When Mg2AgGaTe3Se (space group Cm) is calculated with evGW@r2SCAN, the calculated Eg is 2.8 eV. When rhombohedral LiIrPb2O6 (space group R3, No. 146) is calculated with MS2, the electronic density of states near the Fermi level (within about 0.2 eV) is 0.408 states/eV per atom. When ZrTaV4 (space group Cm) is calculated with HSE06 (remark: doubtful: it includes the strain energy of another functional's geometry), the relative energy vs. Pmma ordering is 3.025 meV atom⁻¹. We ran HSE06 on monoclinic NiS2F2 (space group C2/m, No. 12) and found that its magnetization M is 0.4 Bohr magnetons per atom.